Calculated properties

Within r²SCAN-D4//ωB97X-D3(BJ), the gas-phase dissociative electron attachment e⁻ + GaMe2(OtBu) → GaMe(OtBu) + CH3⁻ (remark: not checked against measurements) is found to have a thermochemical threshold energy at 0 K of 3.00 eV.
the gas-phase electron–WSF collision process yielding the WF⁺ fragment ion, a neutral S atom and 2 free electrons was studied in B2GP-PLYP-D3(BJ)//ωB97X-D3(BJ) (remark: not checked against measurements), where its thermochemical threshold energy at 0 K equals 13.77 eV.
the gas-phase ion-pair formation e⁻ + AlMe2(NCO) → AlMe(NCO)⁺ + CH3⁻ + e⁻ was studied in ωB97M-V//ωB97X-D3(BJ) (remark: not checked against measurements), where its thermochemical threshold energy at 0 K equals 10.31 eV.
Within PBE0-D3(BJ)//ωB97X-D3(BJ), the gas-phase dipolar dissociation e⁻ + Ga(GeH3)Cl2 → GaCl2⁻ + GeH3⁺ + e⁻ (remark: not checked against measurements) is found to have a thermochemical threshold energy at 0 K of 7.82 eV.
Within ωB97M-V//ωB97X-D3(BJ), the gas-phase dissociative electron attachment e⁻ + SnMe(OMe) → SnMe⁻ + OCH3 (remark: not checked against measurements) is found to have a thermochemical threshold energy at 0 K of 2.49 eV.
Within r²SCAN-D4//ωB97X-D3(BJ), the gas-phase electron–ClOF collision process yielding the ClO⁺ fragment ion, a neutral F atom and 2 free electrons (remark: not checked against measurements) is found to have a thermochemical threshold energy at 0 K of 12.36 eV.
the dissociative attachment of a free electron to BH2(CF3) (gas phase, products BH(CF3)⁻ and H) was studied in ωB97M-V//ωB97X-D3(BJ) (remark: not checked against measurements; a ground state's spin is unsure), where its thermochemical threshold energy at 0 K equals 3.41 eV.
Within CCSD(T)//ωB97X-D3(BJ), the dipolar dissociation (DD) channel e⁻ + SiHF3 → F⁻ + [SiHF2]⁺ + e⁻ (gas phase) (remark: not checked against measurements) is found to have a thermochemical threshold energy at 0 K of 12.07 eV.
Within r²SCAN-D4//ωB97X-D3(BJ), the gas-phase ion-pair formation e⁻ + MoH2F → MoH2⁺ (rearranged) + F⁻ + e⁻ (remark: not checked against measurements) is found to have a thermochemical threshold energy at 0 K of 9.28 eV.
Within ωB97M-V//ωB97X-D3(BJ), the gas-phase dissociative ionization e⁻ + ZrCl3 → ZrCl2 + Cl⁺ + 2 e⁻ (remark: not checked against measurements) is found to have a thermochemical threshold energy at 0 K of 18.26 eV.
the gas-phase dissociative ionization e⁻ + FeBr(CO) → FeBr + CO⁺ + 2 e⁻ was studied in PBE0-D3(BJ)//ωB97X-D3(BJ) (remark: not checked against measurements; a ground state's spin is unsure), where its thermochemical threshold energy at 0 K equals 15.71 eV.
the gas-phase dissociative electron attachment e⁻ + SiHClI → SiClI⁻ + H was studied in PBE0-D3(BJ)//ωB97X-D3(BJ) (remark: not checked against measurements), where its thermochemical threshold energy at 0 K equals 0.50 eV.
Within CCSD(T)//ωB97X-D3(BJ), the dissociative attachment of a free electron to IrS3 (gas phase, products IrS2⁻ and S) (remark: not checked against measurements; some of this molecule's thresholds have a large triples correction) is found to have a thermochemical threshold energy at 0 K of 0.53 eV.
Within B2GP-PLYP-D3(BJ)//ωB97X-D3(BJ), the gas-phase ion-pair formation e⁻ + Sn(tBu)(NMe2)3 → Sn(tBu)(NMe2)2⁺ + NMe2⁻ + e⁻ (remark: not checked against measurements) is found to have a thermochemical threshold energy at 0 K of 7.88 eV.
Within PBE0-D3(BJ)//ωB97X-D3(BJ), the gas-phase dissociative electron attachment e⁻ + ZrF2(NMe2) → ZrF(NMe2) + F⁻ (remark: not checked against measurements; a ground state's spin is unsure) is found to have a thermochemical threshold energy at 0 K of 3.64 eV.
Within PBE0-D3(BJ)//ωB97X-D3(BJ), the gas-phase dissociative ionization e⁻ + MoCl3(OEt) → MoCl3 + OEt⁺ (rearranged) + 2 e⁻ (remark: not checked against measurements) is found to have a thermochemical threshold energy at 0 K of 9.59 eV.